DFT results

Cs adatom on free-standing 1H-WS2 monolayer with a WS_6 vacancy, one W removed with all six nearest S, at the saddle point for penetration through the sheet
functional: r2SCAN+rVV10
distance from the sheet's mid-plane: 0.76 Å
net Bader charge of Cs: 0.60 e
Hirshfeld atomic spin moment, Cs: 0.07 μ_B
net magnetic moment (spin): 1 μ_B
shortest Cs–W distance d_min: 3.29 Å
shortest Cs–S distance d_min: 3.44 Å

Al(CH3CH(CH2)CH3)2Cp adsorbed on Al/Cu-terminated θ-CuAl2(101)
functional: r2SCAN+rVV10//rev-vdW-DF2
remark: the same calculation in rev-vdW-DF2 missed its lab check on binding energies
G_ads (harmonic), 10 Pa, 200 °C: -0.14 eV
G_ads (harmonic), 10 Pa, 300 °C: 0.16 eV
G_ads (harmonic), 10 Pa, 400 °C: 0.46 eV

the reaction CoCp(CO)2(g) + 2 SiH3N(CH3)2(g) → CoSi2(s) + CpH(g) + 2 HN(CH3)2(g) + 2 CO(g) + 3/2 H2(g)
functional: ωB97M-V with measured sublimation enthalpies and rev-vdW-DF2's formation energy of the solid
remark: this method missed its lab check
enthalpy of reaction at 298 K: -1.15 eV

wurtzite gallium mononitride in P6_3mc, no. 186, Sn_{Ga}–F_{i} complex, charge 0, Cs symmetry, local vibrational mode: the 3rd highest of 6, mostly of atoms other than the defect's F
functional: RPBE at r2SCAN's lattice
remark: may lie within the host's longitudinal optical band
harmonic vibrational frequency: 776 1/cm